WC run on Al₃N₄Sc (No. 156), Si_Al (site 4 of 6), 1 in every 18 substituted (remark: doubtful: it includes the strain energy of another functional's geometry) finished: substitution energy E_sub = 1.75 eV
PET-MAD-S 1.6 (machine-learned potential) run on Ca₅CdCu₂ (No. 69), Al_Cd, 1 in every 4 substituted finished: substitution energy E_sub = 0.28 eV
LDA run on Fe₂O₆ScSn (No. 146), Bi_Sn, 1 in every 4 substituted (remark: doubtful: it includes the strain energy of another functional's geometry) finished: substitution energy E_sub = 0.95 eV
PET-OMat-S (machine-learned potential) run on GaInN₅Sc₃ (No. 160), Ge_In, 1 in every 4 substituted finished: substitution energy E_sub = 0.04 eV
LDA run on bismuth tetratitanate (No. 2), S_O (site 5 of 6), 1 in every 22 substituted (remark: doubtful: it includes the strain energy of another functional's geometry) finished: substitution energy E_sub = 4.58 eV
r²SCAN+SOC run on C₅Hf₂NbTi₂ (No. 166), Ag_Ti, 1 in every 8 substituted (remark: doubtful: it includes the strain energy of another functional's geometry) finished: substitution energy E_sub = 7.68 eV
r²SCAN+rVV10 run on GaNi₂Sc₃ (No. 123), Cu_Ni, 1 in every 8 substituted finished: substitution energy E_sub = 0.34 eV
SCAN+rVV10 run on As₂Ga₂In₃Sb₃ (No. 5), Ge_As (next to 4 In), 1 in every 6 substituted (remark: doubtful: it includes the strain energy of another functional's geometry) finished: substitution energy E_sub = 0.96 eV
PBEsol+D3(BJ) run on BaSbGaS4 (P21/m), Zn substituting for Ga, 1 in 4 (remark: doubtful: it includes the strain energy of another functional's geometry) finished: substitution energy E_sub = 1.37 eV
HSE06 run on KNaO₆Ru₂ (No. 15), Cs_K, 1 in every 4 substituted (remark: not the ground state; doubtful: two programs disagree under PBEsol) finished: substitution energy E_sub = 0.27 eV
PBEsol run on Sc2S3 (Fddd), Co substituting for Sc (site 2 of 2), 1 in 16 finished: substitution energy E_sub = 5.49 eV
AM05 run on AgAuLa₂Mg₄ (No. 38), Sn_Mg (next to 2 Ag, 1 Au, 5 La and 4 Mg), 1 in every 16 substituted (remark: doubtful: it includes the strain energy of another functional's geometry) finished: substitution energy E_sub = -0.71 eV
MACE-MPA-0 (machine-learned potential) run on Cu₃RhZr₄ (No. 166), Pt_Rh, 1 in every 4 substituted finished: substitution energy E_sub = -0.39 eV
r²SCAN run on Ge₄La₂Pd₃Ti (No. 21), Pt_Pd (5-fold site), 1 in every 9 substituted finished: substitution energy E_sub = -0.46 eV
r²SCAN+rVV10 run on trititanium aluminide (No. 194), Hg_Al, 1 in every 12 substituted finished: substitution energy E_sub = 1.01 eV
OFR2 run on CHfN₃Zr₃ (No. 99), W_Zr (next to 6 N), 1 in every 12 substituted (remark: doubtful: it includes the strain energy of another functional's geometry) finished: substitution energy E_sub = 4.01 eV
AM05 run on Ag₃Y₄Zn (No. 123), Au_Zn, 1 in every 4 substituted (remark: doubtful: it includes the strain energy of another functional's geometry) finished: substitution energy E_sub = -0.94 eV
r²SCAN run on copper molybdate-III, Re_Cu, 1 in every 4 substituted (remark: not the ground state; doubtful: the run may have ended in a false, metastable or unconverged electronic or spin state) finished: substitution energy E_sub = -1.12 eV
PET-OMat-S (machine-learned potential) run on C11b Cr2Al (I4/mmm), Hf substituting for Cr, 1 in 18 finished: substitution energy E_sub = 1.13 eV
r²SCAN run on CaI₃Tl, Pb_Tl in a sheet, 1 in every 6 substituted finished: substitution energy E_sub = 1.43 eV
rVV10 run on Se₂Te₄W₃ (No. 156), Sb_Se (site 2 of 2), 1 in every 8 substituted finished: substitution energy E_sub = 1.72 eV
r²SCAN run on CoFe₂Ni₂Pt₃ (No. 47), Al_Fe, 1 in every 8 substituted finished: substitution energy E_sub = -1.34 eV
r²SCAN run on As₇GaIn₆ (No. 8), Sn_In (site 6 of 6), 1 in every 18 substituted (remark: doubtful) finished: substitution energy E_sub = 0.94 eV
r²SCAN run on Al₄CdSSb₄ (No. 8), Bi_Sb (site 2 of 4), 1 in every 12 substituted finished: substitution energy E_sub = 0.55 eV
N12 run on GaNiZr (No. 189), Nb_Zr, 1 in every 9 substituted (remark: doubtful: it includes the strain energy of another functional's geometry) finished: substitution energy E_sub = 0.94 eV
PBEsol run on alpha-copper(II) orthovanadate (No. 2), Cr_Cu (4-fold site), 1 in every 6 substituted (remark: doubtful) finished: substitution energy E_sub = -2.15 eV
HSE06 run on AuCuSn2 (P1), Ga substituting for Sn (site 3 of 6), 1 in 12 finished: substitution energy E_sub = -0.11 eV
BEEF-vdW run on Ba2CuO3 (Immm), Ru substituting for Cu, 1 in 5 (remark: doubtful: it includes the strain energy of another functional's geometry) finished: substitution energy E_sub = -0.19 eV
r²SCAN run on BaCuGe₃ (No. 107), La_Ba, 1 in every 5 substituted (remark: doubtful) finished: substitution energy E_sub = -0.41 eV
AM05 run on GeSi2 (P63/mmc), Ga substituting for Ge, 1 in 12 (remark: doubtful: it includes the strain energy of another functional's geometry) finished: substitution energy E_sub = 0.21 eV
r²SCAN+rVV10 run on Co₂IrSc₄ (No. 166), Al_Co, 1 in every 8 substituted finished: substitution energy E_sub = -0.60 eV
MS-PBEl run on AgAl₃Ni₂ (No. 156), Cu_Ni (6-fold site), 1 in every 8 substituted (remark: doubtful: it includes the strain energy of another functional's geometry) finished: substitution energy E_sub = 0.64 eV